DFT (r2SCAN) gives Ba5Ge2Sb (I4/mcm) a band centre from the valence band top (filled shells, Ba 5p) of -14.28 eV, a band centre from the valence band top (filled shells, Ge 4s) of -7.52 eV and a band centre from the valence band top (filled shells, Ge 4p) of -1.33 eV.
DFT (r2SCAN) predicts that BaTaNiS$_3$ (P2$_1$/m, monoclinic) has a band centre from the valence band top (filled shells, S 3p) of -4.78 eV.
r²SCAN+rVV10 predicts that ThICl (P2$_1$/m, monoclinic) has a band centre from the valence band top (filled shells, Cl 3p) of -5.09 eV.
r²SCAN+rVV10 predicts that KPuCl6 (C2/m) has a band centre from the valence band top (filled shells, K 3p) of -11.87 eV and a band centre from the valence band top (filled shells, Pu 5f) of -1.44 eV.